{"compound": "monoclinic C3Ti2V2", "space_group": "C2/m", "system": "(001) surface, film 9.9 angstroms in thickness", "method": "r²SCAN", "remark": "doubtful: it includes the strain energy of another functional's geometry", "surface energy per unit area [J/m2]": 2.4}
{"compound": "Ba2Ga3Si", "space_group": "P-6m2", "system": "(11-20) surface, 8.6 Å film", "method": "SevenNet-l3i5 (machine-learned potential)", "surface energy per unit area [J/m2]": 0.5}